Calculated properties

Q: What does r2SCAN-D4//PBE0-D3(BJ) give for the gas-phase reaction Mo(NMe2)4 → Mo(NMe2)3 + NMe2 (remark: not checked against measurements)?
A: The bond dissociation enthalpy at 298 K is 268.5 kJ/mol.

Q: What does CCSD(T)//PBE0-D3(BJ) give for the gas-phase reaction AlMe2I → AlMeI + Me (remark: not checked against measurements)?
A: The bond dissociation enthalpy at 298 K is 339.1 kJ/mol.

Task: estimate the ωB97M-V//PBE0-D3(BJ) result for the gas-phase reaction Pb(NH2)2 → Pb(NH2) + NH2 (remark: not checked against measurements).
Answer: bond dissociation enthalpy at 298 K 254.5 kJ/mol, Gibbs energy of reaction at 298 K and 1 bar 212 kJ/mol, Gibbs energy of reaction at 500 K and 1 bar 183 kJ/mol and Gibbs energy of reaction at 700 K and 1 bar 155 kJ/mol

Task: estimate the CCSD(T)//PBE0-D3(BJ) result for the gas-phase reaction Si(OMe)3(StBu) → Si(OMe)3 + StBu (remark: not checked against measurements).
Answer: bond dissociation enthalpy at 298 K 394.8 kJ/mol

Task: estimate the r2SCAN-D4//PBE0-D3(BJ) result for the gas-phase reaction Zr(NMe2)3(NEt2) → Zr(NMe2)3 + NEt2 (remark: not checked against measurements).
Answer: bond dissociation enthalpy at 298 K 339.6 kJ/mol

Q: What does PBE0-D3(BJ) give for the gas-phase reaction Si(NMe2)3(OEt) → Si(NMe2)3 + OEt (remark: not checked against measurements)?
A: The bond dissociation enthalpy at 298 K is 474.4 kJ/mol and the reaction entropy at 298 K and 1 bar is 217 J/(mol K).

Task: estimate the ωB97M-V//PBE0-D3(BJ) result for the gas-phase reaction YCp3(OMe2) → YCp3 + Me2O (remark: not checked against measurements).
Answer: bond dissociation enthalpy at 298 K 54.3 kJ/mol, Gibbs energy of reaction at 298 K and 1 bar 9 kJ/mol, Gibbs energy of reaction at 500 K and 1 bar -22 kJ/mol and Gibbs energy of reaction at 700 K and 1 bar -53 kJ/mol

Q: What does ωB97M-V//PBE0-D3(BJ) give for the gas-phase reaction ScCl2(OEt) → ScCl2 + OEt (remark: not checked against measurements; unsure, as CCSD(T) disagrees)?
A: The bond dissociation enthalpy at 298 K is 476.3 kJ/mol, the Gibbs energy of reaction at 298 K and 1 bar is 427 kJ/mol, the Gibbs energy of reaction at 500 K and 1 bar is 392 kJ/mol and the Gibbs energy of reaction at 700 K and 1 bar is 356 kJ/mol.

Q: What does ωB97M(2)//PBE0-D3(BJ) give for the gas-phase reaction Fe(C6H6)(cod) → Fe(C6H6) + cod (cod: 1,5-cyclooctadiene) (remark: not checked against measurements; the functionals disagree widely; far from the other functionals)?
A: The bond dissociation enthalpy at 298 K is 411.2 kJ/mol.

Task: estimate the CCSD(T)//PBE0-D3(BJ) result for the gas-phase reaction ReCp(CO)2(PF3) → ReCp(CO)(PF3) + CO (remark: not checked against measurements).
Answer: bond dissociation enthalpy at 298 K 282.6 kJ/mol

Q: What does ωB97M(2)//PBE0-D3(BJ) give for the gas-phase reaction ScCl3(py) → ScCl3 + pyridine (py: pyridine) (remark: not checked against measurements)?
A: The bond dissociation enthalpy at 298 K is 172.8 kJ/mol.

Q: What does r2SCAN-D4//PBE0-D3(BJ) give for the gas-phase reaction RuBr → Ru + Br (remark: not checked against measurements; spin-orbit coupling is treated only roughly)?
A: The bond dissociation enthalpy at 298 K is 307.2 kJ/mol.

Task: estimate the ωB97M(2)//PBE0-D3(BJ) result for the gas-phase reaction CuCp → Cu + Cp (remark: not checked against measurements).
Answer: bond dissociation enthalpy at 298 K 252.2 kJ/mol

Task: estimate the PBE0-D3(BJ) result for the gas-phase reaction Pd(PF3)3 → Pd(PF3)2 + PF3 (remark: not checked against measurements).
Answer: bond dissociation enthalpy at 298 K 101.3 kJ/mol and reaction entropy at 298 K and 1 bar 148 J/(mol K)

Task: estimate the ωB97M(2)//PBE0-D3(BJ) result for the gas-phase reaction RuI3 → RuI2 + I (remark: not checked against measurements; spin-orbit coupling is treated only roughly).
Answer: bond dissociation enthalpy at 298 K 172.5 kJ/mol

Task: estimate the CCSD(T)//PBE0-D3(BJ) result for the gas-phase reaction AuMe3(N2) → AuMe3 + N2.
Answer: bond dissociation enthalpy at 298 K 26.0 kJ/mol

Task: estimate the ωB97M(2)//PBE0-D3(BJ) result for the gas-phase reaction Nb(OMe)5 → Nb(OMe)4 + OMe (remark: not checked against measurements).
Answer: bond dissociation enthalpy at 298 K 385.4 kJ/mol

Q: What does CCSD(T)//PBE0-D3(BJ) give for the gas-phase reaction Zr(OMe)3(OEt) → Zr(OMe)3 + OEt (remark: not checked against measurements)?
A: The bond dissociation enthalpy at 298 K is 475.1 kJ/mol.

Q: What does CCSD(T)//PBE0-D3(BJ) give for the gas-phase reaction SnEt2 → SnEt + Et?
A: The bond dissociation enthalpy at 298 K is 213.3 kJ/mol.

Task: estimate the ωB97M(2)//PBE0-D3(BJ) result for the gas-phase reaction Sn(C5Me5)2 → Sn(C5Me5) + C5Me5 (remark: not checked against measurements).
Answer: bond dissociation enthalpy at 298 K 253.8 kJ/mol

Q: What does r2SCAN-D4//PBE0-D3(BJ) give for the gas-phase reaction AlEt2Cl → AlEt2 + Cl (remark: not checked against measurements)?
A: The bond dissociation enthalpy at 298 K is 505.3 kJ/mol.

Q: What does ωB97M(2)//PBE0-D3(BJ) give for the gas-phase reaction Mg(tBu)Cl → MgCl + tBu (remark: not checked against measurements)?
A: The bond dissociation enthalpy at 298 K is 197.7 kJ/mol.

Q: What does ωB97M(2)//PBE0-D3(BJ) give for the gas-phase reaction InH2(NEt2) → InH2 + NEt2 (remark: not checked against measurements)?
A: The bond dissociation enthalpy at 298 K is 271.3 kJ/mol.

Task: estimate the PBE0-D3(BJ) result for the gas-phase reaction SeCl(OEt) → SeCl + OEt (remark: not checked against measurements).
Answer: bond dissociation enthalpy at 298 K 217.2 kJ/mol and reaction entropy at 298 K and 1 bar 165 J/(mol K)